Calculated properties

r2SCAN+rVV10 gives Ag1 I4 Li1 Pb1 (Imma, no. 74) a field gradient Vzz (Pb) of -4.58 ×10²¹ V/m² and a field gradient's asymmetry (Pb) of 0.13. r2SCAN meta-GGA predicts that Er1 F6 Rb3 (Fm-3m, no. 225) has a formation energy of -3.54 eV per atom. r2SCAN meta-GGA gives Chevrel-phase DyMo<sub>6</sub>Se<sub>8</sub> a plasma frequency of 1.24 eV, a rms Fermi velocity of 1.52 ×10⁵ m/s, a resistivity times mean free path of 51.6 ×10⁻¹⁶ Ω m², a lowest plasma frequency of 0.86 eV, a highest plasma frequency of 1.77 eV and a resistivity times mean free path along best axis of 25.7 ×10⁻¹⁶ Ω m². r2SCAN meta-GGA gives Mg2Ga7 (P-31m) an electrons per atom (filled shells, Ga 4s) of 1.3, a band centre from the Fermi level (filled shells, Ga 4s) of -5.73 eV, an electrons per atom (filled shells, Ga 4p) of 2.1 and a band centre from the Fermi level (filled shells, Ga 4p) of -3.78 eV. r2SCAN meta-GGA predicts that Ce2 S5 Zr1 (Pnma, no. 62) has a nearest neighbours (Zr–S) of 2.56 Å and a nearest neighbours (Ce–S) of 2.89 Å. HSE06 hybrid DFT gives H3 Li2 Rb1 (I4/mmm, no. 139) a theoretical least direct gap of 4.88 eV and a theoretical band gap with spin-orbit coupling of 3.76 eV. r2SCAN shifted to the HSE06 gap gives CsK3Cd2Pb2 (Pm) a refractive index at long wavelengths of 3.62, an electronic permittivity of 13.1, a refractive index at 589 nm of 3.51, a birefringence at long wavelengths of 0.935, a birefringence at 589 nm of 1.646 and an onset of direct absorption at 1 per μm of 0.66 eV. HSE06 hybrid DFT gives Ca2 Cd1 Np1 O6 (R3, no. 146) a theoretical band gap of 3.82 eV. r2SCAN+rVV10 shifted to the HSE06 gap gives Na2 S6 Sr2 U1 (C2/m, no. 12) a refractive index at 589 nm (at 6° from c) of 2.34, a refractive index at 589 nm (nearly perpendicular to the bc plane) of 2.42 and a refractive index at 589 nm (along b) of 2.48. r2SCAN meta-GGA gives Sc3Ru2Si4 (C2/m) an absorption of a small sphere in water (400 to 700 nm) of 15 μm²/μm³ and an absorption of a small sphere in water (700 to 1350 nm) of 5.7 μm²/μm³. HSE06 hybrid DFT gives Ba1 Co2 F8 Ni1 (P-1, no. 2) a sizes of the largest moments within atomic spheres (Co) of 2.58 μB and a sizes of the largest moments within atomic spheres (Ni) of 1.76 μB. r2SCAN meta-GGA predicts that Ag2 Ba3 Mg9 (Immm, no. 71) has a mean Bader basin volume (Ba) of 32.7 Å³, a mean Bader basin volume (Mg) of 23.9 Å³ and a mean Bader basin volume (Ag) of 52.1 Å³. r2SCAN meta-GGA gives As1 Cu1 Zr4 (P4/mcc, no. 124) a states at the Fermi level per eV per atom of its element (Zr 4d) of 0.89, a states at the Fermi level per eV per atom of its element (Cu 3d) of 0.15, a states at the Fermi level per eV per atom of its element (As 4s) of 0.018 and a states at the Fermi level per eV per atom of its element (As 4p) of 0.10. r2SCAN meta-GGA gives P7 Ru12 Sr2 (P-6, no. 174) a resistivity times mean free path along worst axis of 89.4 ×10⁻¹⁶ Ω m². r2SCAN meta-GGA gives Nd5Zr3Ni16As12 (P-62m) an electrons per atom (filled shells, As 4s) of 1.5, a band centre from the Fermi level (filled shells, As 4s) of -12.24 eV, an electrons per atom (filled shells, As 4p) of 3.8 and a band centre from the Fermi level (filled shells, As 4p) of -4.53 eV. r2SCAN meta-GGA gives Ga1 In2 Sn2 (C2/m, no. 12) an electrons per atom (filled shells, Ga 4p) of 1.9, a band centre from the Fermi level (filled shells, Ga 4p) of -4.06 eV, an electrons per atom (filled shells, Sn 5s) of 1.6, a band centre from the Fermi level (filled shells, Sn 5s) of -6.44 eV, an electrons per atom (filled shells, Sn 5p) of 2.3 and a band centre from the Fermi level (filled shells, Sn 5p) of -3.23 eV.